First-principles data

With SOGGA, we obtain for As on the S site (As_S) in ordered Na0.5Li0.5HS (C2, #5) (1/8 substitution) a total magnetic moment per cell of 1 μB.
With MACE-MPA-0 (machine-learned potential), we obtain for a neutral Au monovacancy (V_Au) (site 2 of 2) in Ba2Au3Cu (Fmmm, #69) (relative to the pure elements, supercell of 36 atoms) a ΔEf of 1.22 eV.
With DFT (PBEsol), we obtain for a (11-20)-oriented Cd2ZnSe3 surface (P3m1, #156) (8.4 Å thick film) an E_vac − E_CBM of 4.23 eV.
Calculations on the neutral H interstitial (H_i) in V3W (Fm-3m, #225) (32-atom simulation cell) with hybrid DFT (HSE06) yield a near-Fermi-level density of states (DOS, window half-width ≈ 0.4 eV) of 1.013 states/eV per atom.
Calculations on neutral Sb on the Al site (Sb_Al) (site 2 of 3) in GaAl5Sb6 (R3, #146) (48-atom simulation cell) with hybrid DFT (HSE06) yield a computed widest DOS gap near the Fermi level EF of 0.733 eV and a computed energy gap between occupied and unoccupied states of 0.733 eV.
Calculations on neutral Mo on the Os site (Mo_Os) in LiMoOsAl (F-43m, #216) (32-atom simulation cell) with v2-sregTM yield a near-Fermi-level density of states (DOS, window half-width ≈ 0.4 eV) of 0.373 states/eV per atom.
With rMS-RPBEl, we obtain for the neutral N interstitial (N_i) in Mg2MnAu9 (P4/mmm, #123) (24-atom simulation cell) a near-Fermi-level density of states (DOS, window half-width ≈ 0.4 eV) of 0.314 states/eV per atom, a spin polarization ratio near the Fermi energy of -10.93 %, a total magnetic moment per cell of 9.279 μB and a largest atomic spin magnetic moment of 4.269 μB.
With evGW0@r2SCAN, we obtain for chalcopyrite AgGaSe2 (I-42d, #122) a computed band gap of 1.37 eV. When AgGaSe2 (I-42d) is measured, the band gap is 1.83 eV (direct).